r2SCAN meta-GGA gives ScRuSn2 (Immm) a cell volume per atom of 20.0 Å3/atom.